A (0001) slab of ZrTi6Ge4 (space group R-3m, #166) (thickness t = 21.1 Å) was studied in HSE12s (remark: doubtful: it includes the strain energy of another functional's geometry), where its E_surf equals 1.97 J m⁻².
A (11-20) slab of Sn2Ge3SeTe4 (space group R3m, #160) (thickness t = 6.4 Å) was studied in r²SCAN, where its E_surf equals 0.35 J m⁻².
Within HISS, a (1 1 0) slab of Ti5MoZn4 (space group P4/mmm, #123) (thickness t = 6.7 Å) (remark: doubtful: it includes the strain energy of another functional's geometry) is found to have an E_surf of 2.20 J m⁻².
The (10-10) surface of Mg2FeGa3 (space group P63/mmc) (13.5 Å film) was studied in r²SCAN (remark: doubtful), where its E_surf equals 0.72 J m⁻².
Within r²SCAN, a (11-20) slab of RbKAg2Te2 (space group P-3m1, #164) (thickness t = 11.8 Å) is found to have an E_surf of 0.35 J m⁻².
A (11-20) slab of HfTiInN (space group P-3m1, #164) (thickness t = 7.9 Å) was studied in BEEF-vdW (remark: doubtful: it includes the strain energy of another functional's geometry), where its E_surf equals 1.76 J m⁻².
A (0 1 0) slab of Tl5BiSe4 (space group C2/m, #12) (thickness t = 8.6 Å) was studied in r²SCAN (remark: doubtful: it includes the strain energy of another functional's geometry), where its E_surf equals 0.27 J m⁻².
A (1 1 0) slab of Pd4Cu5 (space group I4/mmm, #139) (thickness t = 22.6 Å) was studied in r²SCAN, where its E_surf equals 1.70 J m⁻².